{"compound": "Ru5 Si3", "space_group": "Pbam", "system": "point defect Bi(Ru) (next to 8 Ru and 6 Si), 1 of 20 replaced", "method": "MS-PBEl", "N(E) within ~0.4 eV of E_F [states/eV per atom]": 0.553}
{"compound": "O1 Sc3 Zn1", "space_group": "Pm-3m", "system": "neutral point defect v(Zn), 40-atom supercell", "method": "r2SCAN+rVV10", "N(E) within ~0.4 eV of E_F [states/eV per atom]": 0.623}